Calculated properties

one F atom replacing one O atom in a-InGaZnO4 at a reduced density of 4.75 g/cm³, charge -1, as a fluoride ion, with two electrons trapped near it, with F bonded to Zn at 2.13 Å, In at 2.24 Å, In at 2.45 Å; DFT (r2SCAN) (remark: a learned potential made the glass); highest harmonic wavenumber of the defect's atoms, with the host held: 288 cm-1; Bader charge of that F: -0.81 e